Simulation summary

Ir₂BaBP (I4mm, #107); PBEsol; formation energy: -0.71 eV/atom
Ga₄InAlPAs₅ (Pmm2, #25); DD-RSH-CAM; calculated band gap: 1.58 eV
scheelite-type strontium molybdate, (001) in-plane biaxial strain of +1.5%, no out-of-plane cell relaxation; PBEsol; strain energy: 3.435 meV per atom; half-trace of the in-plane stress tensor (compression negative): 2.441 GPa
CSi₉ (I4̄, #82); PBEsol (remark: without LO-TO splitting); highest optical phonon frequency at Γ: 695 cm-1
GaAuTe₂ (I4̄2d, #122), +2.4% [110] uniaxial strain; PBEsol; minimum optical phonon frequency ω_min at the Γ point (imaginary modes negative): 22.41 cm-1
ZnCdMgTe₂Se (C2, #5); PBEsol (remark: without LO-TO splitting); highest optical phonon frequency at Γ: 290 cm-1
InAgGeSe₄ (I4̄, #82); vdW-DF-cx (remark: doubtful: it includes the strain energy of another functional's geometry); formation energy: -0.29 eV/atom
Al3BN4 (P-43m); PBEsol (remark: without LO-TO splitting); highest optical phonon frequency at Γ: 758 cm-1
ordered Sc₀.₅Al₀.₅N (I4₁/amd, #141), -3% (110) biaxial strain; PBEsol (remark: doubtful); mean electronic dielectric constant ε∞: 8.090; direction-averaged n(0): 2.844
Cu₅Cr (P4/mmm, #123); MACE-MPA-0 (machine-learned potential) (remark: not the ground state); elastic tensor component C44: 76.98 GPa; Poisson's ratio νH in the Hill approximation: 0.367; longitudinal sound velocity vl (polycrystalline): 4.536 km/s; speed of sound (shear waves, polycrystal): 2.077 km/s; Debye temperature ΘD from the average sound velocity: 304.1 K
indium vanadate (Cmcm, #63); LDA (remark: doubtful: it includes the strain energy of another functional's geometry); formation energy: -2.34 eV/atom
TiHf₂Se₆ (R3̄, #148); rVV10; V/N: 24.7 Å³ per atom